At the PBE level, Fe₃Si (space group Pm-3m) shows a formation energy of -0.26 eV per atom. Experiment gives Fe3Si (Fm-3m) a formation enthalpy of -94.13 kJ/mol.